At the r2SCAN level, CoNiCuGa intermetallic [F-43m, #216] shows an ε′(633 nm) of -11 and an ε_2 at 633 nm of 15.

At the HSE06 level, K3NaIn2Br6 [C2/m] shows a calculated E_g (direct) of 3.57 eV and a calculated E_g^SOC of 3.55 eV.

According to r2SCAN, LaVS3 [Pnma] has a volume of 20 Å³/atom.

At the r2SCAN level, breathing pyrochlore Cr4GaLiO8 shows a site-averaged Cr spin moment (incl. induced contributions) of 2.91 Bohr magnetons.

At the r2SCAN level, AlBC [P-6m2, #187] shows an energy width ΔE of the hyperbolic window of 0.31 eV and an average interband ε₂ between 800 and 2500 nm of 7.2.

At the r2SCAN level, La3RuIn3Ge2 [P-62m] shows a La 5d orbital occupancy per atom of 2.1, a La 5d-band center vs. E_F (occupied states) of -2.22 eV, a La 4f orbital occupancy per atom of 0.2, a La 4f-band center vs. E_F (occupied states) of -1.55 eV, a Ru 4d orbital occupancy per atom of 7.4 and a Ru 4d-band center vs. E_F (occupied states) of -1.65 eV.

According to r²SCAN+rVV10, the magnesium scandium bromide MgSc2Br6 [C2/m, #12] has a largest sphere-integrated spin magnetisation of 0.59 Bohr magnetons.

At the r²SCAN+rVV10 shifted to the HSE06 gap level, AgAt3K4 [Cmmm, #65] shows a long-wavelength index of refraction of 1.97, a high-frequency dielectric constant ε_∞ of 3.90, a refractive index at a wavelength of 589 nm of 2.24, an optical birefringence (λ → ∞) of 0.035, an optical birefringence at 589 nm of 0.253 and a direct optical absorption onset E_onset at 1 μm⁻¹ of 2.24 eV.

According to r2SCAN, LaAuZn3 intermetallic [Cmcm, #63] has an interband contribution to ε_2 at 0.5 eV of 82, an interband contribution to ε_2 at 0.75 eV of 61, an interband contribution to ε_2 at 1 eV of 44, an interband contribution to ε_2 at 1.25 eV of 31, an interband contribution to ε_2 at 1.5 eV of 23 and an interband contribution to ε_2 at 2 eV of 15.

At the r²SCAN+U level, the calcium copper vanadium oxide CaCu3V4O12 [R-3, #148] shows a copper site moment of -0.58 Bohr magnetons.

According to r²SCAN shifted to the HSE06 gap, RbLi3Zn4F12 [Im-3] has a long-wavelength index of refraction of 1.48, a high-frequency dielectric constant ε_∞ of 2.20, a refractive index at a wavelength of 589 nm of 1.49, a ν_d of 94, a direct optical absorption onset E_onset at 1 μm⁻¹ of 8.20 eV and a calculated absorption onset relative to the band gap of 1.48 eV.

At the r2SCAN level, ScZrRuRh intermetallic [P4mm, #99] shows a modulus of rigidity (G) of 70.6 GPa, a Young's modulus of 186 GPa, a Poisson ratio (ν) of 0.31, a ρ of 8.30 g/cm3, a bulk modulus of 166 GPa and a universal anisotropy index A^U of 0.17.

According to r2SCAN, MnCoIr6 [P4/mmm] has a plasma energy of 5.52 eV, a r.m.s. Fermi speed of 4.44 ×10⁵ m/s, a resistivity–mean free path product (ρλ) of 7.91 ×10⁻¹⁶ Ω m², a smallest intraband plasma frequency of 4.98 eV, a largest principal plasma frequency of 5.76 eV and a figure of merit ρλ along the optimal transport axis of 7.29 ×10⁻¹⁶ Ω m².

According to r²SCAN+rVV10, the calcium indium antimonide Ca5In4Sb5 [P4nc, #104] has a Sb 5p-band center vs. E_F (occupied states) of -1.90 eV.

According to r²SCAN+U shifted to the HSE06 gap, Mn2NbO24P6V3 [P1, #1] has a calculated absorption onset relative to the band gap of 0.09 eV, a direct optical absorption onset E_onset at 10 μm⁻¹ of 3.02 eV, a direct-transition absorption coefficient α(589 nm) of 0.00 per μm and a limiting efficiency of a 0.5-micrometre-thick solar cell based on the direct absorption spectrum of 6.3 %.

According to r²SCAN+rVV10, the rubidium magnesium bromide Rb4Mg3Br10 [I4/mmm, #139] has a volume of 31 Å³/atom.

At the HSE06 level, ZnPdP2O7 [Imma] shows a calculated E_g (direct) of 2.15 eV and a calculated E_g^SOC of 2.07 eV.

According to r²SCAN+U+rVV10, CsGeI8Mn2 [C2/m, #12] has a manganese site moment of 4.46 Bohr magnetons and a germanium site moment of -0.12 Bohr magnetons.

At the r²SCAN+rVV10 level, the sodium silver indium bromide Na2AgInBr6 [R3, #146] shows a VB1–VB2 splitting of 0.00 eV.

According to r2SCAN, Li5Sn2 intermetallic [R-3m, #166] has a reflectivity for light of wavelength 450 nm of 42 %, a reflectivity for light of wavelength 550 nm of 38 %, a reflectivity for light of wavelength 633 nm of 33 % and a reflectivity for light of wavelength 650 nm of 32 %.

According to r2SCAN, Ca5Ge2P6 [Pbam] has a mean Bader charge on calcium atoms of 1.44 e, a mean Bader charge on germanium atoms of 0.56 e and a mean Bader charge on phosphorus atoms of -1.39 e.

At the r²SCAN shifted to the HSE06 gap level, AgCrSe2 (silver chromium diselenide) [R3m, #160] shows a refractive index at 589 nm (E ⊥ c) of 4.15 and an index of refraction along c at a wavelength of 589 nm of 4.06.

At the r²SCAN+rVV10 level, C28H30N4NiO8 [P-1, #2] shows a formation energy per atom of -0.3 eV/atom.

At the r2SCAN level, BCl2O3RbZn2 [R32, #155] shows a m_e* of 0.51 m_e.

According to r²SCAN+rVV10, the cesium thallium iodide CsTlI4 [P21/c, #14] has a mean Bader charge on cesium atoms of 0.85 e, a mean Bader charge on thallium atoms of 0.75 e and a mean Bader charge on iodine atoms of -0.40 e.

At the r²SCAN+rVV10 level, the barium silver neptunium sulfide Ba2Ag2NpS5 [C2/m, #12] shows an effective density of states in the valence band at 300 K of 1.8e+19 per cm³, a valence-band separation E_v1 − E_v2 within the VBM spin channel of 0.19 eV and an energy spacing ΔE between the α- and β-spin valence-band tops of 0.10 eV.

According to r2SCAN, CrNi2Ir intermetallic [Pmm2, #25] has a Cr 3d orbital occupancy per atom of 5.0, a Cr 3d-band center vs. E_F (occupied states) of -2.33 eV, a Ni 3d orbital occupancy per atom of 8.8, a Ni 3d-band center vs. E_F (occupied states) of -1.93 eV, an Ir 5d orbital occupancy per atom of 8.0 and an Ir 5d-band center vs. E_F (occupied states) of -3.55 eV.

According to r²SCAN+U, Fe7MnO32P8 [Pm, #6] has an absolute difference between majority- and minority-spin VBM energies of 0.14 eV and an energy of the other spin channel's band edge above the conduction band minimum of 0.67 eV.

According to r²SCAN+rVV10, Sr3Si2P4 [C2/c] has a m_h* (3° from a) of 0.87 m_e, a m_h at 3° to the (001) plane normal of 2.4 m_e and a hole effective mass along the b axis of 2.5 m_e.

At the r²SCAN shifted to the HSE06 gap level, O7Si2Sn2 [P-1, #2] shows a direct optical absorption onset E_onset at 1 μm⁻¹ of 4.16 eV, a calculated absorption onset relative to the band gap of 0.14 eV, a direct optical absorption onset E_onset at 10 μm⁻¹ of 4.65 eV, a direct-transition absorption coefficient α(589 nm) of 0.00 per μm and a limiting efficiency of a 0.5-micrometre-thick solar cell based on the direct absorption spectrum of 0.0 %.

At the r²SCAN+rVV10 level, K4Os2OCl10 [I4/mmm] shows a K 3p orbital occupancy per atom of 6.0, a DOS-weighted average of E − E_VBM over occupied K 3p states of -12.81 eV, an Os 5d orbital occupancy per atom of 6.0, a DOS-weighted average of E − E_VBM over occupied Os 5d states of -2.96 eV, an O 2p orbital occupancy per atom of 4.6 and a DOS-weighted average of E − E_VBM over occupied O 2p states of -6.90 eV.

According to r2SCAN, the sodium manganese neptunium nitride Na3MnNp2N6 [C2/m, #12] has a mean Bader charge on sodium atoms of 0.85 e, a mean Bader charge on manganese atoms of 1.50 e, a mean Bader charge on neptunium atoms of 2.30 e and a mean Bader charge on nitrogen atoms of -1.44 e.